We ran rev-vdW-DF2 on the band of the Si-O stretch of OH bonded to Si (mixed with the motion of the slab's own bonds; bend of OH bonded to Si; 2 modes per cell) at the reacting site before the step O-SiMe3* + GaMe3 → O-GaMe2* + SiMe4 (earlier: SiMe3(NMe2) binds at O-H and loses NMe2 as HNMe2) on OH-terminated α-cristobalite SiO$_{2}$(101) with 4.9 single Si-OH groups per nm² (1.6 nm² surface cell) (remark: not checked against measurements) and found that its IR intensity per cell with the field normal to the surface is 2.6 km/mol.
We ran rev-vdW-DF2 on the band of the Si-N stretch of NH2 bonded to Hf and Si (one mode per cell) at the reacting site after the step N-H* + Hf(NMe2)4 → N-Hf(NMe2)3* + HNMe2 on β-Si$_{3}$N$_{4}$(0001) with 6.0 NH$_{2}$/nm² and 6.0 NH/nm² (1.5 nm² surface cell) (remark: not checked against measurements; the product may have lower forms) and found that its IR intensity per cell with the field normal to the surface is 40 km/mol.
We ran GGA-PBEsol on the band of the antisymmetric deformation of CH3 bonded to Si (6 modes per cell) at the reacting site after the step O-H* + SiMe3(NMe2) → O-SiMe3* + HNMe2 on Si(111) with each topmost Si atom capped by a single OH group (1.2 nm² surface cell) (remark: not checked against measurements; an idealized termination; the product may have lower forms) and found that its IR intensity per cell with the field normal to the surface is 12 km/mol.
We ran r2SCAN+rVV10 on the band of the rock of CH3 bonded to Al (2 modes per cell) at the reacting site after the step O-H* + O-AlMe2* → (O)2AlMe* + CH4 (earlier: AlMe3 monomer binds at O-H and loses Me as CH4) on a-InGaZnO$_{4}$ (6.9 OH/nm²) (1.2 nm² surface cell) (remark: not checked against measurements; one small patch, and a learned potential made the glass; noisy force constants; the product may have lower forms) and found that its IR intensity per cell with the field normal to the surface is 14 km/mol.